InGaZnO4 with an amorphous structure, O atom (bonded to 1 In, 1 Ga and 1 Zn; 2.95 Å from the defect) at an O vacancy (charge +2; the missing O was bonded to 3 In and 1 Zn; nearest metals In at 2.1 Å, Zn at 2.2 Å, In at 2.4 Å, In at 2.9 Å and Ga at 3.0 Å); LAK on r2SCAN geometries (remark: such values missed their lab check; a learned potential made the glass); ¹⁷O NMR quadrupolar coupling parameter C_Q 4.30 MHz